Computed values

Within DFT-PBEsol, layered LiTiO2 (R-3m) (on the lattice of LiCrO2) is found to have a nearest-neighbor distance averaged over all atoms of 2.047 angstrom and an average Ti-site bond length (6 nearest neighbors) of 2.039 angstrom. Within DFT (LDA), trigonal ordered Sn0.25Si0.75 (P3m1) (+2.4% uniaxial deformation along [1-100]) (remark: without LO-TO splitting) is found to have a highest-frequency Γ mode without LO–TO splitting of 465 1/cm. double perovskite Cs2AgAsCl6 (+1.2% uniaxial deformation along [001]) was studied in DFT-PBEsol, where its volume equals 27.8 Å³/atom. Within PBE+D3(BJ), trigonal C1 Ge1 Si2 (P3m1) is found to have a D(E) averaged from about 0.2 eV below to about 0.2 eV above EF of 0.257 states/eV per atom and a ⟨vF⟩ of 5.434 10⁵ m/s. MoO2 (P42nm) (on the lattice of MnO2) was studied in rSCAN, where its D(E) averaged from about 0.4 eV below to about 0.4 eV above EF equals 0.577 states/eV per atom. trigonal ordered Cd0.25Zn0.75S (P3m1) (biaxial ε∥ = +3%, (0001) plane) was studied in Stillinger-Weber (force field), where its volume equals 21.7 Å³/atom. Within DFT-PBE, monoclinic C1 O4 Sn1 (P21) is found to have a K0 of 61 GPa. rhombohedral ordered Si0.5Ge0.5 (R-3m) was studied in GFN1-xTB (tight binding), where its shear modulus (VRH average) equals 39.94 GPa, its E_Hill equals 102.4 GPa, its elastic constant C11 equals 136.9 GPa, its elastic constant C12 equals 53.16 GPa, its elastic constant C13 equals 44.94 GPa and its elastic constant C33 equals 143.5 GPa. Within DFT-PBE, Al5P3As2 (R3m) is found to have a CBM effective mass of 0.33 m0. cubic Au1 Cl6 K2 Y1 (Fm-3m) was studied in PW91, where its volume equals 30.6 Å³/atom. rhombohedral Al1 O3 Ti1 (R3c) was studied in MS2, where its net magnetic moment μ equals 0.20 Bohr magnetons per atom. Within WC, LiGa (Fd-3m) (remark: doubtful) is found to have a D(E) averaged from about 0.2 eV below to about 0.2 eV above EF of 0.133 states/eV per atom. Ti3MoAl8 (Amm2) (-1.5% uniaxial strain along [100]) was studied in DFT (r2SCAN), where its longest Ti bond length in the first coordination shell equals 3.090 angstrom and its mean ε_trans equals 0.421 %. cubic perovskite CsCdF3 (Pm-3m) was studied in DFT (r2SCAN), where its volume equals 18.1 Å³/atom. cubic Si3 V1 (Pm-3n) was studied in DFT-PBEsol (remark: doubtful), where its spin polarization ratio near the Fermi energy equals -54.55 %. Within DFT-PBE, C14 HfFe2 (P63/mmc) is found to have a D(E) averaged from about 0.4 eV below to about 0.4 eV above EF of 0.810 states/eV per atom, a spin polarization ratio near the Fermi energy of -5.56 % and a maximum local spin moment of 1.811 μB. tetragonal Sc2CH2 (I-4m2) was studied in vdW-DF-cx, where its enthalpy of formation equals -0.30 eV/atom. Within PBEsol+D3(BJ), rhombohedral Bi1 P1 Si1 Zn1 (R3m) (under 1.5 GPa) is found to have a calculated electronic band gap of 0.00 eV. tetragonal N2 V1 W1 (P4/mmm) (same cell size and shape as ZrVN2) was studied in DFT (r2SCAN) (remark: doubtful), where its net magnetic moment μ equals 0.36 Bohr magnetons per atom. CsLiPb2Cl6 (P4/mmm) (at 1.5 GPa) was studied in DFT-PBE, where its unit-cell edge length a equals 5.562 angstrom, its c-axis length equals 11.20 angstrom, its density ρ equals 3.676 g/cm^3, its nearest-neighbor distance averaged over all atoms equals 2.989 angstrom, its shortest Pb–X distance (X in the first shell) equals 2.733 angstrom and its longest Pb bond length in the first coordination shell equals 2.868 angstrom. trigonal ordered AlP0.5As0.5 (P3m1) (biaxial ε∥ = -3%, (11-20) plane) was studied in HSE06@PBE, where its calculated electronic band gap equals 1.68 eV. trigonal Al1 Ga5 Sb6 (P3m1) was studied in r2SCAN+rVV10, where its mh* (harmonic average over directions) equals 0.073 m0. rhombohedral ordered CdS0.5Se0.25Te0.25 (R3m) (biaxial ε∥ = -1%, (0001) plane) was studied in DFT-PBEsol, where its strain along the (0001) plane normal equals 0.893 %. trigonal Hg6 S2 Se3 Te1 (P3m1) (under biaxial strain of +2% in the (0001) plane, other dimensions fixed) was studied in DFT (r2SCAN), where its strain energy equals 7.825 meV/atom and its ⟨σ∥⟩ (tension positive) equals 2.041 GPa.